Simulation summary

ordered Mg0.5Cd0.5Te (Cm, #8), at 300 kelvin | r²SCAN+rVV10 | κ_lat (a axis): 4.0 W/(m·K) | lattice thermal conductivity along [010]: 4.5 W/(m·K) | κL along c: 4.1 W/(m·K)
CoBiTeO6 (P-31c, #163), at 300 kelvin | r²SCAN+U | κ_lat (a axis): 9.1 W/(m·K) | lattice thermal conductivity along [010]: 9.1 W/(m·K) | κL along c: 6.1 W/(m·K)
SmOCl (P4/nmm), at 300 K | r2SCAN | κL: 5.9 W/(m·K) | monoisotopic lattice thermal conductivity: 6.0 W/(m·K) | lattice contribution to the thermal conductivity with 100 nm grains: 4.6 W/(m·K) | phonon thermal diffusivity Dph: 2.9 mm²/s | CV/V: 2.02 MJ/(m³ K) | anharmonic linewidth/frequency (heat-capacity-weighted, %): 2.1
tetragonal Cu3YBa2O6 (P4/mmm, #123), at 600 kelvin | r2SCAN | κ_lat (a axis): 2.6 W/(m·K) | lattice thermal conductivity along [010]: 2.6 W/(m·K) | κL along c: 0.97 W/(m·K)
Ga2NiTe4 (P1, #1), at 300 kelvin | r²SCAN+rVV10 | κL: 2.6 W/(m·K) | monoisotopic lattice thermal conductivity: 2.7 W/(m·K) | lattice contribution to the thermal conductivity with 100 nm grains: 1.8 W/(m·K) | phonon thermal diffusivity Dph: 1.9 mm²/s | CV/V: 1.39 MJ/(m³ K) | anharmonic linewidth/frequency (heat-capacity-weighted, %): 1.2
MgCuP2O7 (P-1, #2), at 300 kelvin | r2SCAN | κ_lat (a axis): 4.9 W/(m·K) | lattice thermal conductivity along [010]: 5.3 W/(m·K) | κL along c: 4.0 W/(m·K)
MnZn2SbO6 (P1, #1), at 600 kelvin | r²SCAN+U | κ_lat (a axis): 3.3 W/(m·K) | lattice thermal conductivity along [010]: 3.0 W/(m·K) | κL along c: 3.2 W/(m·K)
nadorite (PbSbO2Cl), at 300 kelvin | r2SCAN | κ_lat (a axis): 1.7 W/(m·K) | lattice thermal conductivity along [010]: 0.77 W/(m·K) | κL along c: 3.0 W/(m·K)